DFT results

1. clean, 2×1-reconstructed (001) face of silicon, band of the wag of BH2 bonded to two Ge (one mode per cell) at the reacting site after the step BH3(g) → BH2* + H* (at the two atoms of one dimer (bare Ge and bare Ge)), 2.4 nm² supercell: rev-vdW-DF2 (remark: not checked against measurements; the product may have lower forms) infrared intensity (per cell, field normal to the surface) 1.6 km/mol